Task: estimate the DFT-HSE06 result for TaRu2In (Fm-3m) (+2.25% shear strain between [110] and [001]) (remark: doubtful).
Answer: computed band-gap energy 0.20 eV

Q: What does DFT-r2SCAN give for Pd7Al3 (C2/m)?
A: The minimum first-shell distance around Al is 2.532 angstrom and the longest Al–neighbour distance in the first coordination sphere is 3.079 angstrom.

Q: What does r2SCAN+D3(BJ) give for C3I3N3 (R-3c) (at a pressure of 1.5 GPa) (remark: doubtful)?
A: The m_h* (harmonic average over directions) is 2.389 m₀.

Q: What does DFT-PBEsol give for RhCo4Ga5 (P4/mmm) (ε_[001] = -0.5%, uniaxial)?
A: The volume is 11.8 A^3/atom.